Computed values

Within r2SCAN molecular dynamics, the recoil ejection of HfCl(OH2) from the surface of amorphous HfO2 with 6.7 OH per nm², then modified (added HCl: 3.3 per nm²) (kick along the outward normal to the group fragment of 1 Hf, 1 Cl, 1 O and 2 H as a whole, which has 5 Hf-O bonds to the surface and whose Hf lies 2.37 Å below the highest atom, 1.19 nm² cell at 0 K) (remark: not checked against measurements; may be off, as the trajectory didn't conserve energy well; a learned potential made the glass; the threshold for a recoil of one of its atoms alone could be quite different) is found to have a threshold energy for recoil ejection of Hf in the form of HfCl(OH)$_{3}$ of 11.1 eV.